First-principles data

HSE gives HfP₂ [Pnma, #62] (r2SCAN structure, axes b < a < c) a Fermi velocity averaged over the Fermi surface of 5.56 ×10⁵ m/s.